Calculated properties

1. gas-phase DEA reaction SO<sub>2</sub>Cl + e⁻ → SO<sub>2</sub> + Cl⁻: B2GP-PLYP-D3(BJ)//ωB97X-D3(BJ) (remark: not checked against measurements) thermodynamic threshold energy at 0 K -3.12 eV
2. iron-doped ZrO<sub>2</sub> in the polar Pca2_1 phase, Fe on 6.25% of cation sites with compensating V_O on 1.56% of O sites, cell and ions relaxed to zero stress, single Zr<sub>30</sub>Fe<sub>2</sub>O<sub>63</sub> SQS cell, single-domain state, 1 along the long axis, 3 along P measured from the fluorite phase: r2SCAN+rVV10 (remark: not checked against measurements) C44 75 GPa, C55 72 GPa, C66 107 GPa